* Ga7RhMo8O32 in Fmm2: r²SCAN+U crystal density 6.08 g/cm3, E_hull (compound itself excluded from the hull) 16 meV atom⁻¹